Calculated properties

In2Al2AsPBi2 (Cmm2)
functional: PBE
remark: doubtful: it includes the strain energy of another functional's geometry
mixing enthalpy with respect to Pmm2 InAlAsBi and Pmm2 InAlPBi: 0.606 meV/atom